Simulation summary

Q: What does r²SCAN-D4/SMD//B3LYP-D4 give for the aqueous-phase reaction between H2O2 and GeHF2(SiH3) forming H2O and GeF2(OH)(SiH3) (undissociated molecules at 1 mol/L in pure water, no explicit solvent) (remark: checked against only a few measurements)?
A: The change in Gibbs energy on reaction at 25 °C is -381.1 kJ mol⁻¹.

Task: estimate the DLPNO-CCSD(T)/CBS//B3LYP-D4 plus ωB97M-V/SMD solvation result for the aqueous-phase reaction between H2O2 and Si(OH)(SiH3)2(OSiH3) forming H2O and Si(OH)(SiH3)(OSiH3)2 (undissociated molecules at 1 mol/L in pure water, no explicit solvent) (remark: checked against only a few measurements).
Answer: change in Gibbs energy on reaction at 25 °C -555.8 kJ mol⁻¹

Q: What does LC-ωPBE-D3(BJ)/SMD//B3LYP-D4 give for the aqueous-phase reaction between SiF(GeH3)3 and H2O forming SiF(OH)(GeH3)2 and GeH4 (undissociated molecules at 1 mol/L in pure water, no explicit solvent) (remark: checked against only a few measurements)?
A: The change in Gibbs energy on reaction at 25 °C is -78.8 kJ mol⁻¹.

Q: What does r²SCAN-D4/SMD//B3LYP-D4 give for the aqueous reaction Si(CH3)3(NHSi(NH2)3) + H3PO4 → Si(CH3)3(NH2) + Si(NH2)3(OP(O)(OH)2) (undissociated molecules at 1 mol/L in pure water, no explicit solvent) (remark: checked against only a few measurements)?
A: The change in Gibbs energy on reaction at 25 °C is -82.8 kJ mol⁻¹.

Q: What does ωB97M-V/SMD//B3LYP-D4 give for the aqueous reaction H2O + H8OSi4 (SMILES O[SiH]1[SiH2][SiH2][SiH2]1) → SiH(OH)2(SiH2SiH2SiH3) (undissociated molecules at 1 mol/L in pure water, no explicit solvent) (remark: checked against only a few measurements)?
A: The change in Gibbs energy on reaction at 25 °C is -128.5 kJ mol⁻¹ and the change in electronic energy on reaction is -152.3 kJ mol⁻¹.

Task: estimate the ωB97M-V/C-PCM//B3LYP-D4 result for the aqueous-phase reaction between H2O and SiH(OH)(SiH3)(OSiH3) forming Si(OH)2(SiH3)(OSiH3) and H2 (undissociated molecules at 1 mol/L in pure water, no explicit solvent) (remark: checked against only a few measurements).
Answer: change in Gibbs energy on reaction at 25 °C -100.3 kJ mol⁻¹

Q: What does ωB97M-V/SMD//B3LYP-D4 give for the aqueous-phase reaction between HF and GeH2(OH)(GeH3) forming H2 and GeHF(OH)(GeH3) (undissociated molecules at 1 mol/L in pure water, no explicit solvent) (remark: checked against only a few measurements; the continuum hydrates HF too weakly)?
A: The change in Gibbs energy on reaction at 25 °C is -52.5 kJ mol⁻¹ and the change in electronic energy on reaction is -49.3 kJ mol⁻¹.

Q: What does ωB97M-V/SMD//B3LYP-D4 give for the aqueous-phase reaction between H2O2 and Si(OH)3(OHfF3) forming HfF3(OOH) and Si(OH)4 (undissociated molecules at 1 mol/L in pure water, no explicit solvent) (remark: checked against only a few measurements)?
A: The change in Gibbs energy on reaction at 25 °C is 5.9 kJ mol⁻¹ and the change in electronic energy on reaction is 12.5 kJ mol⁻¹.

Q: What does DLPNO-CCSD(T)/CBS//B3LYP-D4 plus ωB97M-V/SMD solvation give for the aqueous-phase reaction between H2O and Si(GeH3)(SiH3)2(SiH2OH) forming SiH2(OH)2 and SiH(GeH3)(SiH3)2 (undissociated molecules at 1 mol/L in pure water, no explicit solvent) (remark: checked against only a few measurements)?
A: The change in Gibbs energy on reaction at 25 °C is -98.4 kJ mol⁻¹.

Q: What does r²SCAN-D4/SMD//B3LYP-D4 give for the conversion of H2O + Si(OH)3(OP(O)(OH)2) to H3PO4 + Si(OH)4 in water (undissociated molecules at 1 mol/L in pure water, no explicit solvent) (remark: checked against only a few measurements)?
A: The change in Gibbs energy on reaction at 25 °C is -8.4 kJ mol⁻¹.

Q: What does r²SCAN-D4/SMD//B3LYP-D4 give for the solution-phase reaction H3PO4 + SiF2(OH)(OSiH3) → SiF2(OH)(OP(O)(OH)2) + SiH3(OH) (solvent: water) (undissociated molecules at 1 mol/L in pure water, no explicit solvent) (remark: checked against only a few measurements)?
A: The change in Gibbs energy on reaction at 25 °C is 22.3 kJ mol⁻¹.

Task: estimate the DLPNO-CCSD(T)/CBS//B3LYP-D4 plus ωB97M-V/SMD solvation result for the reaction H2SO4 + Si(OH)3(N(SiH3)2) → Si(OH)3(OS(O)2(OH)) + SiH3(NHSiH3) in aqueous solution (undissociated molecules at 1 mol/L in pure water, no explicit solvent) (remark: checked against only a few measurements).
Answer: change in Gibbs energy on reaction at 25 °C -26.3 kJ mol⁻¹

Q: What does LC-ωPBE-D3(BJ)/SMD//B3LYP-D4 give for the aqueous reaction Si(NH2)3(NHSiH3) + H2O → NH3 + Si(OH)(NH2)2(NHSiH3) (undissociated molecules at 1 mol/L in pure water, no explicit solvent) (remark: checked against only a few measurements)?
A: The change in Gibbs energy on reaction at 25 °C is -47.8 kJ mol⁻¹.

Task: estimate the LC-ωPBE-D3(BJ)/SMD//B3LYP-D4 result for the aqueous-phase reaction between HCl and Ga(OH)2(PH2)(H2O) forming PH3 and GaCl(OH)2(H2O) (undissociated molecules at 1 mol/L in pure water, no explicit solvent) (remark: checked against only a few measurements).
Answer: change in Gibbs energy on reaction at 25 °C -80.5 kJ mol⁻¹

Task: estimate the ωB97M-V/C-PCM//B3LYP-D4 result for the reaction H3PO4 + Si(OH)3(OB(OH)2) → Si(OH)3(OP(O)(OH)2) + B(OH)3 in aqueous solution (undissociated molecules at 1 mol/L in pure water, no explicit solvent) (remark: checked against only a few measurements).
Answer: change in Gibbs energy on reaction at 25 °C -3.9 kJ mol⁻¹

Task: estimate the r²SCAN-D4/SMD//B3LYP-D4 result for the aqueous-phase reaction between H2O and Si(OH)(OSiH3)(NHSiH3)2 forming SiH3(NH2) and Si(OH)2(OSiH3)(NHSiH3) (undissociated molecules at 1 mol/L in pure water, no explicit solvent) (remark: checked against only a few measurements).
Answer: change in Gibbs energy on reaction at 25 °C -39.4 kJ mol⁻¹

Task: estimate the DLPNO-CCSD(T)/CBS//B3LYP-D4 plus ωB97M-V/SMD solvation result for the aqueous reaction SiF4 + H2O2 → HF + SiF3(OOH) (undissociated molecules at 1 mol/L in pure water, no explicit solvent) (remark: checked against only a few measurements; the continuum hydrates HF too weakly).
Answer: change in Gibbs energy on reaction at 25 °C 54.2 kJ mol⁻¹

Task: estimate the r²SCAN-D4/SMD//B3LYP-D4 result for the aqueous-phase reaction between H2O and Ge(SiH3)(OSiH3)3 forming Ge(OH)(OSiH3)3 and SiH4 (undissociated molecules at 1 mol/L in pure water, no explicit solvent) (remark: checked against only a few measurements).
Answer: change in Gibbs energy on reaction at 25 °C -21.6 kJ mol⁻¹

Task: estimate the ωB97M-V/SMD//B3LYP-D4 result for the aqueous-phase reaction between H2O and GeH2F(GeH3) forming GeH4 and GeH2F(OH) (undissociated molecules at 1 mol/L in pure water, no explicit solvent) (remark: checked against only a few measurements).
Answer: change in Gibbs energy on reaction at 25 °C -16.2 kJ mol⁻¹ and change in electronic energy on reaction -1.9 kJ mol⁻¹

Task: estimate the r²SCAN-D4/SMD//B3LYP-D4 result for the aqueous reaction H2O + H4O6Si4 (SMILES O1[SiH]2O[SiH]3O[SiH]1O[SiH](O2)O3) → H6O7Si4 (SMILES O[SiH]1O[SiH]2O[SiH](O)O[SiH](O1)O2) (undissociated molecules at 1 mol/L in pure water, no explicit solvent) (remark: checked against only a few measurements).
Answer: change in Gibbs energy on reaction at 25 °C -60.0 kJ mol⁻¹

Task: estimate the LC-ωPBE-D3(BJ)/SMD//B3LYP-D4 result for the aqueous-phase reaction between HF and SiHCl(SiH3)2 forming HCl and SiHF(SiH3)2 (undissociated molecules at 1 mol/L in pure water, no explicit solvent) (remark: checked against only a few measurements; the continuum hydrates HF too weakly).
Answer: change in Gibbs energy on reaction at 25 °C -12.8 kJ mol⁻¹

Task: estimate the DLPNO-CCSD(T)/CBS//B3LYP-D4 plus ωB97M-V/SMD solvation result for the aqueous-phase reaction between Si(CH3)3(OSiH3) and NH3 forming Si(CH3)3(NH2) and SiH3(OH) (undissociated molecules at 1 mol/L in pure water, no explicit solvent) (remark: checked against only a few measurements).
Answer: change in Gibbs energy on reaction at 25 °C 60.6 kJ mol⁻¹

Task: estimate the DLPNO-CCSD(T)/CBS//B3LYP-D4 plus ωB97M-V/SMD solvation result for the aqueous reaction H3PO4 + [B(OH)3(OSiH3)]⁻ → [P(O)(OH)2(OB(OH)3)]⁻ + SiH3(OH) (undissociated molecules at 1 mol/L in pure water, no explicit solvent) (remark: checked against only a few measurements).
Answer: change in Gibbs energy on reaction at 25 °C -43.7 kJ mol⁻¹

Q: What does r²SCAN-D4/SMD//B3LYP-D4 give for the solution-phase reaction Si(OH)2(CH3)(OSiH3) + H3PO4 → Si(OH)2(CH3)(OP(O)(OH)2) + SiH3(OH) (solvent: water) (undissociated molecules at 1 mol/L in pure water, no explicit solvent) (remark: checked against only a few measurements)?
A: The change in Gibbs energy on reaction at 25 °C is 5.5 kJ mol⁻¹.

Task: estimate the LC-ωPBE-D3(BJ)/SMD//B3LYP-D4 result for the aqueous-phase reaction between Br2 and In(OH)2(PH2)(H2O) forming PH2Br and InBr(OH)2(H2O) (undissociated molecules at 1 mol/L in pure water, no explicit solvent) (remark: checked against only a few measurements).
Answer: change in Gibbs energy on reaction at 25 °C -198.9 kJ mol⁻¹

Task: estimate the ωB97M-V/C-PCM//B3LYP-D4 result for the aqueous-phase reaction between HF and SiHF2(OH) forming SiF3(OH) and H2 (undissociated molecules at 1 mol/L in pure water, no explicit solvent) (remark: checked against only a few measurements).
Answer: change in Gibbs energy on reaction at 25 °C -110.9 kJ mol⁻¹

Q: What does DLPNO-CCSD(T)/CBS//B3LYP-D4 plus ωB97M-V/SMD solvation give for H3PO4 + Si(OH)3(CH2SiH3) → SiH3(CH3) + Si(OH)3(OP(O)(OH)2) in aqueous solution (undissociated molecules at 1 mol/L in pure water, no explicit solvent) (remark: checked against only a few measurements)?
A: The change in Gibbs energy on reaction at 25 °C is -90.3 kJ mol⁻¹.

Q: What does ωB97M-V/C-PCM//B3LYP-D4 give for the aqueous reaction H3PO4 + Nb(O)(OH)2(NHNb(O)(OH)2) → P(O)(OH)2(ONb(O)(OH)2) + Nb(O)(OH)2(NH2) (undissociated molecules at 1 mol/L in pure water, no explicit solvent) (remark: checked against only a few measurements)?
A: The change in Gibbs energy on reaction at 25 °C is -50.2 kJ mol⁻¹.

Q: What does PBE0-D3(BJ)/SMD//B3LYP-D4 give for the aqueous-phase reaction between CH3C(O)OOH and GeH(GeH3)2(SiH3) forming CH3COOH and Ge(OH)(GeH3)2(SiH3) (undissociated molecules at 1 mol/L in pure water, no explicit solvent) (remark: checked against only a few measurements)?
A: The change in Gibbs energy on reaction at 25 °C is -342.3 kJ mol⁻¹.

Q: What does ωB97M-V/C-PCM//B3LYP-D4 give for the aqueous-phase reaction between H2O2 and GeH2F(GeH3) forming H2O and GeHF(OH)(GeH3) (undissociated molecules at 1 mol/L in pure water, no explicit solvent) (remark: checked against only a few measurements)?
A: The change in Gibbs energy on reaction at 25 °C is -368.8 kJ mol⁻¹.

Q: What does DLPNO-CCSD(T)/CBS//B3LYP-D4 plus ωB97M-V/SMD solvation give for the aqueous-phase reaction between HF and Si(OH)3(CH2Cl) forming CH3Cl and SiF(OH)3 (undissociated molecules at 1 mol/L in pure water, no explicit solvent) (remark: checked against only a few measurements; the continuum hydrates HF too weakly)?
A: The change in Gibbs energy on reaction at 25 °C is -147.8 kJ mol⁻¹.

Task: estimate the PBE0-D3(BJ)/SMD//B3LYP-D4 result for the aqueous reaction H3PO4 + Sn(OH)3(OSi(OH)3) → Sn(OH)3(OP(O)(OH)2) + Si(OH)4 (undissociated molecules at 1 mol/L in pure water, no explicit solvent) (remark: checked against only a few measurements).
Answer: change in Gibbs energy on reaction at 25 °C -11.4 kJ mol⁻¹